Computed values

Formula	Symmetry	Case	Method	Remark	ω_max(Γ) [1/cm]
SnPb3Ge4	P-43m, cubic	-	MACE-MPA-0 (machine-learned potential)	without LO-TO splitting	164
ScSbSe2Te	-	sheet	LDA	without LO-TO splitting	260